HfZrO4 (Pc), Sc on Hf's site next to Ta on Hf's site, an ordered alloy / DFT (r2SCAN) / binding energy (positive if they attract) (Sc_Hf(0) + Ta_Hf(+1) → Sc_Hf–Ta_Hf(+1)): 0.08 eV / binding energy (positive if they attract) (Sc_Hf(-1) + Ta_Hf(+1) → Sc_Hf–Ta_Hf(0)): 0.20 eV / binding energy (positive if they attract) (Sc_Hf(-1) + Ta_Hf(0) → Sc_Hf–Ta_Hf(-1)): 0.04 eV
baddeleyite-type hafnium oxide, F–S complex (F<sub>O</sub>–S<sub>O</sub>) / DFT (r2SCAN) (remark: F_O–S_O(+5) may not be converged; a level of F_O–S_O may be missing) / binding energy (positive if they attract) (F_O(+1) + S_O(+4) → F_O–S_O(+5)): -0.57 eV
wurtzite gallium nitride (P6<sub>3</sub>mc), Al–S complex (Al<sub>Ga</sub>–S<sub>N</sub>) / DFT (r2SCAN) / binding energy (positive if they attract) (Al_Ga(0) + S_N(+1) → Al_Ga–S_N(+1)): -0.09 eV
zinc-blende gallium phosphide (F-43m), Te–Te complex (Te<sub>P</sub>–Te<sub>P</sub>) / hybrid DFT (HSE06) (remark: the host may rearrange around Te_P–Te_P(0)) / binding energy (positive if they attract) (Te_P(+1) + Te_P(+1) + 2 e⁻ → Te_P–Te_P(0)): 0.26 eV
beta-gallium oxide (C2/m), S–Ti complex (S<sub>O</sub>–Ti<sub>Ga</sub>) / DFT (r2SCAN) / binding energy (positive if they attract) (S_O(+2) + Ti_Ga(+1) → S_O–Ti_Ga(+3)): -0.83 eV / binding energy (positive if they attract) (S_O(0) + Ti_Ga(+1) → S_O–Ti_Ga(+1)): -0.31 eV / binding energy (positive if they attract) (S_O(0) + Ti_Ga(0) → S_O–Ti_Ga(0)): -0.16 eV
bixbyite indium oxide, Ge–Sn complex (Ge<sub>In</sub>–Sn<sub>In</sub>) / DFT (r2SCAN) / binding energy (positive if they attract) (Ge_In(+1) + Sn_In(+1) → Ge_In–Sn_In(+2)): -0.42 eV
4H-silicon carbide (P6<sub>3</sub>mc), C–S complex (C<sub>Si</sub>–S<sub>C</sub>) / hybrid DFT (HSE06) (remark: C_Si–S_C can rearrange into a lower defect) / binding energy (positive if they attract) (Fermi level at mid-gap): 0.89 eV / binding energy (positive if they attract) (Fermi level at the conduction band's bottom): 2.32 eV / binding energy (positive if they attract) (between neutral defects): 2.32 eV
α-quartz silica (P3<sub>2</sub>21), Mg–Mg complex (Mg<sub>Si</sub>–Mg<sub>Si</sub>) / PBE0 (remark: Mg_Si–Mg_Si can rearrange into a lower defect) / binding energy (positive if they attract) (Mg_Si(-1) + Mg_Si(-1) → Mg_Si–Mg_Si(-2)): 1.20 eV
alpha-alumina (R-3c), Hf–N complex (Hf<sub>Al</sub>–N<sub>O</sub>) / DFT (r2SCAN) (remark: Hf_Al–N_O(+4) may not be converged) / binding energy (positive if they attract) (Hf_Al(+1) + N_O(+3) → Hf_Al–N_O(+4)): -1.25 eV
A-lanthanum oxide, N–vacancy complex (N<sub>O</sub>–V<sub>O</sub>) / hybrid DFT (HSE06) (remark: a level of N_O–v_O may be missing) / binding energy (positive if they attract) (N_O(0) + v_O(+2) → N_O–v_O(+2)): -0.03 eV / binding energy (positive if they attract) (N_O(-1) + v_O(+2) → N_O–v_O(+1)): 0.30 eV / binding energy (positive if they attract) (N_O(-1) + v_O(+1) → N_O–v_O(0)): 0.18 eV / binding energy (positive if they attract) (N_O(-1) + v_O(0) → N_O–v_O(-1)): 0.00 eV / binding energy (positive if they attract) (N_O(-1) + v_O(-2) → N_O–v_O(-3)): -0.22 eV
hafnium silicate (HfSiO<sub>4</sub>) (I4<sub>1</sub>/amd), La–Y complex (La<sub>Hf</sub>–Y<sub>Hf</sub>) / hybrid DFT (HSE06) / binding energy (positive if they attract) (La_Hf(+1) + Y_Hf(-1) → La_Hf–Y_Hf(0)): 0.19 eV / binding energy (positive if they attract) (La_Hf(0) + Y_Hf(-1) → La_Hf–Y_Hf(-1)): 0.03 eV / binding energy (positive if they attract) (La_Hf(-1) + Y_Hf(-1) → La_Hf–Y_Hf(-2)): -0.31 eV
2H-molybdenum disulfide, Cl–vacancy complex (Cl<sub>S</sub>–V<sub>S</sub>) / hybrid DFT (HSE06) (remark: Cl_S–v_S(+1) has its parts in two layers) / binding energy (positive if they attract) (Fermi level at the valence band's top): 0.00 eV
disilicon dinitride oxide (Si<sub>2</sub>N<sub>2</sub>O) (Cmc2<sub>1</sub>), B–B complex (B<sub>Si</sub>–B<sub>Si</sub>) / hybrid DFT (HSE06) (remark: the host may rearrange around B_Si–B_Si(0)) / binding energy (positive if they attract) (B_Si(0) + B_Si(0) → B_Si–B_Si(0)): 1.26 eV
IGZO (InGaZnO<sub>4</sub>) (P2/m), N–H complex (N<sub>O</sub>–H<sub>i</sub>), atomically ordered alloy / DFT (r2SCAN) / binding energy (positive if they attract) (N_O(-1) + H_i(+1) → N_O–H_i(0)): 1.40 eV
silicon-I, C–Co complex (C<sub>Si</sub>–Co<sub>i</sub>) / hybrid DFT (HSE06) / binding energy (positive if they attract) (Fermi level at the valence band's top): -0.22 eV / binding energy (positive if they attract) (Fermi level at mid-gap): -0.18 eV / binding energy (positive if they attract) (Fermi level at the conduction band's bottom): 0.34 eV / binding energy (positive if they attract) (between neutral defects): 0.34 eV
w-aluminum nitride, vacancy–vacancy complex (V<sub>Al</sub>–V<sub>N</sub>) / hybrid DFT (HSE06) (remark: v_Al can rearrange into a lower defect) / binding energy (positive if they attract) (v_Al(+1) + v_N(+2) → v_Al–v_N(+3)): 2.30 eV / binding energy (positive if they attract) (v_Al(+1) + v_N(+1) → v_Al–v_N(+2)): 2.84 eV / binding energy (positive if they attract) (v_Al(0) + v_N(+1) → v_Al–v_N(+1)): 2.66 eV / binding energy (positive if they attract) (v_Al(-1) + v_N(+1) → v_Al–v_N(0)): 2.99 eV / binding energy (positive if they attract) (v_Al(-2) + v_N(+1) → v_Al–v_N(-1)): 3.00 eV / binding energy (positive if they attract) (v_Al(-3) + v_N(+1) → v_Al–v_N(-2)): 3.31 eV
cassiterite (tin dioxide), F–H complex (F<sub>O</sub>–H<sub>i</sub>) / PBE0 / binding energy (positive if they attract) (F_O(+1) + H_i(+1) → F_O–H_i(+2)): -0.34 eV
calcium fluoride (CaF<sub>2</sub>) (Fm-3m), Na–F complex (Na<sub>Ca</sub>–F<sub>i</sub>) / PBE0 / binding energy (positive if they attract) (Na_Ca(0) + F_i(0) → Na_Ca–F_i(0)): 0.49 eV / binding energy (positive if they attract) (Na_Ca(-1) + F_i(0) → Na_Ca–F_i(-1)): 0.22 eV / binding energy (positive if they attract) (Na_Ca(-1) + F_i(-1) → Na_Ca–F_i(-2)): -0.38 eV
MgO (Fm-3m), Ga on Mg's site next to interstitial H / hybrid DFT (HSE06) / binding energy (positive if they attract) (Ga_Mg(+1) + H_i(+1) → Ga_Mg–H_i(+2)): -0.34 eV / binding energy (positive if they attract) (Ga_Mg(+1) + H_i(-1) → Ga_Mg–H_i(0)): 1.12 eV / binding energy (positive if they attract) (Ga_Mg(-1) + H_i(-1) → Ga_Mg–H_i(-2)): 0.03 eV
zinc-blende Si<sub>0.5</sub>Ge<sub>0.5</sub> (F-43m), vacancy–vacancy complex (V<sub>Si</sub>–V<sub>Si</sub>), atomically ordered alloy / DFT (r2SCAN) (remark: v_Si–v_Si(+1) can rearrange into a lower defect; v_Si–v_Si can rearrange into a lower defect) / binding energy (positive if they attract) (v_Si(0) + v_Si(+1) → v_Si–v_Si(+1)): 0.68 eV
zinc-blende gallium arsenide (F-43m), C–Si complex (C<sub>As</sub>–Si<sub>Ga</sub>) / hybrid DFT (HSE06) / binding energy (positive if they attract) (Fermi level at the valence band's top): 0.46 eV / binding energy (positive if they attract) (Fermi level at mid-gap): 0.46 eV / binding energy (positive if they attract) (Fermi level at the conduction band's bottom): 0.46 eV / binding energy (positive if they attract) (between neutral defects): 1.81 eV
beta-Si3N4 (P63/m), C on N's site next to P on Si's site / hybrid DFT (HSE06) (remark: some electrons of C_N–P_Si(-4) may be the host's own; C_N–P_Si(-4) may not be converged; some electrons of P_Si(-3) may be the host's own) / binding energy (positive if they attract) (Fermi level at the conduction band's bottom): -1.22 eV
zinc-blende InP (F-43m), O on P's site next to a vacancy of P / hybrid DFT (HSE06) (remark: the host may rearrange around O_P–v_P(0)) / binding energy (positive if they attract) (O_P(+1) + v_P(-1) → O_P–v_P(0)): 0.91 eV
2H-tungsten diselenide (P6<sub>3</sub>/mmc), vacancy–vacancy complex (V<sub>Se</sub>–V<sub>W</sub>) / DFT (r2SCAN) / binding energy (positive if they attract) (v_Se(0) + v_W(0) → v_Se–v_W(0)): 1.94 eV